First-principles data

- clean NiAl(110), surface Ni atom (bonded to 6 Al and 4 Ni, and to Ti of the adsorbate; 0.1 Å below the adsorbate-free surface's top heavy atom) beside intact adsorbed TiBr4, coverage 1.08 per nm²: r2SCAN+rVV10 Ni-Al bond length (min) 2.44 Å, longest Ni–Al bond 2.51 Å, min. Ni-Ni bond distance 2.79 Å, longest Ni-Ni bond distance 2.89 Å, nickel–titanium bond distance to the adsorbate 2.26 Å